Simulation summary

monoclinic Bi25O24Cl27 (space group Pm, #6) (ISPIN = 1) was studied in r2SCAN+rVV10, where its formation energy equals -1.5 eV/atom.
triclinic SbSCl7 (space group P-1, #2) (species: H2O) was studied in r2SCAN+D4, where its energy given off on taking up H2O equals 1.00 eV per molecule and its mass that the first step takes up as H2O equals 9.2 %.
Within DFT (PBEsol), tetragonal KCu5S4 (space group P-4m2, #115) is found to have a formation energy of -0.4 eV/atom.
cubic NaZr4S8 (space group F-43m, #216) was studied in DFT (PBE), where its volume equals 24 Å³/atom.